{"formula": "Hf2ZrTi2N5", "sg": "I4/mmm", "case": "(001) surface", "xc": "DFT (r2SCAN)", "surface energy per unit area [J/m^2]": 1.30}
{"formula": "pyrochlore Bi2Ti2O7", "case": "(211)-oriented surface", "xc": "DFT (r2SCAN)", "remark": "perhaps lowered by a distortion", "surface energy per unit area [J/m^2]": 0.76}
{"formula": "Cs4GaAlBi4", "sg": "Pnma", "case": "(210) surface", "xc": "DFT (r2SCAN)", "surface energy per unit area [J/m^2]": 0.16}
{"formula": "ZnSiAs2", "sg": "P-42c", "case": "(110) surface", "xc": "r2SCAN+rVV10", "surface energy per unit area [J/m^2]": 0.88}
{"formula": "cubic TlTe", "sg": "Fm-3m", "case": "(210)-oriented surface", "xc": "DFT (r2SCAN)", "surface energy per unit area [J/m^2]": 0.24}
{"formula": "monoclinic PdSiSe3", "sg": "C2/m", "case": "(201)-oriented surface", "xc": "r2SCAN+rVV10", "surface energy per unit area [J/m^2]": 0.19}
{"formula": "hexagonal Hf2Mo3Si", "sg": "P63/mmc", "case": "(11-21)-oriented surface", "xc": "DFT (r2SCAN)", "surface energy per unit area [J/m^2]": 2.52}
{"formula": "orthorhombic NaZnSnAs", "sg": "P212121", "case": "(130)-oriented surface", "xc": "DFT (r2SCAN)", "surface energy per unit area [J/m^2]": 0.50}
{"formula": "monoclinic HgS", "sg": "C2/c", "case": "(10-1)-oriented surface", "xc": "DFT (r2SCAN)", "surface energy per unit area [J/m^2]": 0.20}
{"formula": "monoclinic K2ZnSiS4", "sg": "C2/c", "case": "(001)-oriented surface", "xc": "DFT (r2SCAN)", "surface energy per unit area [J/m^2]": 0.16}
{"formula": "Ni2InP", "sg": "Pmmn", "case": "(103) surface, no spin", "xc": "DFT (PBEsol)", "surface energy per unit area [J/m^2]": 1.23}
{"formula": "monoclinic Y4ZrRu2N", "sg": "C2/c", "case": "(31-1)-oriented surface", "xc": "DFT (r2SCAN)", "surface energy per unit area [J/m^2]": 1.40}
{"formula": "rhombohedral CdIn", "sg": "R-3m", "case": "(11-26)-oriented surface", "xc": "r2SCAN+rVV10", "remark": "perhaps lowered by a distortion", "surface energy per unit area [J/m^2]": 0.63}
{"formula": "monoclinic NaSc2Te4", "sg": "P2/m", "case": "(001)-oriented surface", "xc": "DFT (r2SCAN)", "surface energy per unit area [J/m^2]": 0.20}
{"formula": "Sm3Bi4", "sg": "P4/nmm", "case": "(001) surface", "xc": "r2SCAN+rVV10", "surface energy per unit area [J/m^2]": 0.47}
{"formula": "trigonal VMo2", "sg": "P-3m1", "case": "(10-12)-oriented surface", "xc": "DFT (r2SCAN)", "surface energy per unit area [J/m^2]": 3.24}
{"formula": "orthorhombic Be2TeSe", "sg": "Pna21", "case": "(120)-oriented surface", "xc": "DFT (r2SCAN)", "surface energy per unit area [J/m^2]": 0.43}
{"formula": "tetragonal BeH2", "sg": "I-42d", "case": "(100)-oriented surface", "xc": "DFT (r2SCAN)", "surface energy per unit area [J/m^2]": 0.40}
{"formula": "BeGeAs2", "sg": "I-42d", "case": "(100) surface", "xc": "DFT (r2SCAN)", "surface energy per unit area [J/m^2]": 0.98}
{"formula": "orthorhombic CdIn3SnP5", "sg": "C2221", "case": "(510)-oriented surface", "xc": "r2SCAN+rVV10", "surface energy per unit area [J/m^2]": 0.85}
{"formula": "orthorhombic Li3PS4", "sg": "Pna21", "case": "(100)-oriented surface", "xc": "DFT (r2SCAN)", "surface energy per unit area [J/m^2]": 0.27}
{"formula": "cubic Li2CdSi", "sg": "F-43m", "case": "(110)-oriented surface", "xc": "r2SCAN+rVV10", "surface energy per unit area [J/m^2]": 0.86}
{"formula": "orthorhombic AcTiO3", "sg": "Pnma", "case": "(100)-oriented surface", "xc": "DFT (r2SCAN)", "surface energy per unit area [J/m^2]": 1.16}
{"formula": "K2InGaSn4", "sg": "P21", "case": "(301) surface", "xc": "r2SCAN+rVV10", "surface energy per unit area [J/m^2]": 0.62}